compound; symmetry; case; experiment; theory; result
ScNbVB6; P-6m2; -; -; r²SCAN; bulk modulus 244 GPa
Rb3Mo2Cl9; R3m; -; -; r²SCAN; "density 3.20 g/cm³; cohesive energy 3.50 eV/atom"
HfTi4Nb2Ga2; I4/mmm; -; -; r²SCAN; volume 17.3 Å³/atom
Sc2Fe3As; P6_3/mmc; -; -; r²SCAN; energy of formation -0.47 eV/atom
NiHfO2F2; I4_1md; -; -; r2SCAN+U; energy of formation -3.05 eV/atom
FeV2O6; C2/c; -; -; r2SCAN+U; density 3.43 g/cm³
ErNiGa; Pnma; -; -; PBE; "density 9.26 g/cm³; energy above competing phases -37 meV/atom; states at Fermi level 0.62 per eV per atom"
Li2BeAlH6; P-3; -; -; r²SCAN; "density 0.99 g/cm³; energy above competing phases 147 meV/atom; cohesive energy 2.58 eV/atom"
CmBO3; R-3c; -; -; r2SCAN+rVV10; "largest atomic moment 6.43 μB; magnetisation 0.00 T; lead of parallel spins over the best other order -6 meV per magnetic atom"
RbLi4F5; Cmcm; -; -; r2SCAN0; volume 10.5 Å³/atom
BaSbO3; Fm-3m; -; -; r²SCAN; electronic permittivity by r2SCAN 6.03
YMnNi4; Cmmm; -; -; r²SCAN; energy of formation -0.32 eV/atom
CuVF8; C2/m; -; -; r2SCAN+U; theoretical least direct gap 2.01 eV
Li5InO4; C2; -; -; r²SCAN; theoretical band gap 3.07 eV
Ta5Ni4Os3; P4/mmm; -; -; r²SCAN; volume 14.4 Å³/atom
NaCdMoF6; P312; -; -; r²SCAN; "largest atomic moment 1.73 μB; magnetisation 0.00 T; lead of parallel spins over the best other order -2 meV per magnetic atom"
BaLaCuMnO6; F-43m; -; -; r²SCAN; net moment 0.00 μB/atom
VO; C2/m; -; -; r²SCAN; "largest atomic moment 2.10 μB; magnetisation 0.00 T"
IrSbS; P21/c; no spin; IrSbS (tolovkite, P213): density = 10.5 g/cm³; r²SCAN; "density 9.93 g/cm³; cohesive energy 4.77 eV/atom"
La6YPd3; P6_3mc; -; -; PBE; energy of formation -0.52 eV/atom
NaAuO2; C2/m; -; -; HSE06; "theoretical least direct gap 3.49 eV; density 7.70 g/cm³; energy above competing phases -107 meV/atom"
Li3CuSiO4; Fmm2; -; -; r²SCAN; volume 9.4 Å³/atom
CuVS2; P31m; -; -; r²SCAN; net moment 0.00 μB/atom
Ag2TiF8; P-1; -; -; r2SCAN+U; volume 17.4 Å³/atom